Simulation summary

Crystal & Case & Functional & Remark & ΔEB(O 1s, initial state) with respect to the pristine-film O average [eV] \\
\hline
low-density amorphous InGaZnO4 (5.24 g/cm³) & O atom (neighbours Ga at 1.86 Å (which has 4 O), Ga at 1.87 Å (4 O), In at 2.23 Å (5 O)), quenched sample no. 3, free of defects & DFT (r2SCAN) & not checked against measurements; a learned potential made the glass & 0.51 \\